Computed values

Q: What does ωB97X-D3(BJ) give for the saddle point for the gas-phase WBr5 + TiCl4 → WBr4Cl + TiBrCl3 ligand-exchange reaction (multiplicity 2, step 1 of 2)?
A: The d(W–Br) for the bond broken by the reaction is 2.44 Å, the Mayer bond order (MBO) of the W–Br bond cleaved during the reaction is 1.05, the d(Ti–Cl) for the bond broken by the reaction is 2.19 Å, the Mayer bond order (MBO) of the Ti–Cl bond cleaved during the reaction is 1.03, the distance between the W and Cl atoms that become bonded in the reaction is 3.12 Å and the W-Cl Mayer bond order (bond formed by the reaction) is 0.23.

Q: What does ωB97X-D3(BJ) give for the transition state of the gas-phase protolysis WBr5 + (CH3)3CNH2 → W((CH3)3CNH)Br4 + HBr (doublet path)?
A: The W-Br distance (breaking bond) is 2.87 Å, the Mayer bond order of the scissile tungsten–bromine bond is 0.44, the H-N distance (breaking bond) is 1.64 Å, the Mayer bond order of the scissile hydrogen–nitrogen bond is 0.14, the length of the forming W–N bond is 1.99 Å and the forming-bond W-N Mayer BO is 1.05.

Q: What does ωB97X-D3(BJ) give for the WBr5 + H2O2 → W(OOH)Br4 + HBr TS (protolysis, gas phase) (via the spin-doublet route)?
A: The W-Br distance (breaking bond) is 2.75 Å, the Mayer bond order of the scissile tungsten–bromine bond is 0.52, the H-O distance (breaking bond) is 1.43 Å, the Mayer bond order of the scissile hydrogen–oxygen bond is 0.20, the length of the forming W–O bond is 2.00 Å and the forming-bond W-O Mayer BO is 0.90.

Q: What does ωB97X-D3(BJ) give for the transition state of the gas-phase ligand exchange WBr5 + GeH4 → WHBr4 + GeH3Br (doublet path)?
A: The W-Br distance (breaking bond) is 2.62 Å, the Mayer bond order of the scissile tungsten–bromine bond is 0.65, the Ge-H distance (breaking bond) is 1.84 Å, the Mayer bond order of the scissile germanium–hydrogen bond is 0.29, the length of the forming W–H bond is 1.75 Å and the forming-bond W-H Mayer BO is 0.58.